First-principles data

Within PBEsol on r2SCAN geometries, ruthenium interstitial in amorphous As2Se3 (total charge +3, EF halfway between the band edges, sample mean over cells with the metal at each cell's lowest-energy site) (remark: not checked against measurements; a learned potential made the glass; charge or spin leaves the guest in some cells; the guest binds to a flaw of the glass in some cells) is found to have a solution energy with respect to elemental bulk Ru of 1.45 eV and a solution energy relative to an isolated Ru atom of -6.32 eV.
titanium interstitial in amorphous HfSiO4 (total charge +3, EF halfway between the band edges, sample mean over cells with the metal at each cell's lowest-energy site) was studied in r2SCAN (remark: not checked against measurements; a learned potential made the glass), where its solution energy with respect to elemental bulk Ti equals -1.86 eV and its solution energy relative to an isolated Ti atom equals -6.51 eV.
Within HSE06 on r2SCAN geometries, manganese interstitial in amorphous Si3N4 (total charge +1, EF halfway between the band edges, sample mean over cells with the metal at each cell's lowest-energy site) (remark: not checked against measurements; a learned potential made the glass; the guest binds to a flaw of the glass in some cells) is found to have a solution energy relative to an isolated Mn atom of -2.47 eV.
K at the Al position in AlSc [Pm-3m] (chemical-potential range limited by precipitation of the pure elements or by vacancies forming spontaneously, without other compounds as competing phases) was studied in optB86b-vdW on r2SCAN geometries (remark: not checked against measurements), where its heat of solution of bulk potassium at the Sc-rich limit equals 3.23 eV and its heat of solution of bulk potassium at the Al-rich limit equals 4.18 eV.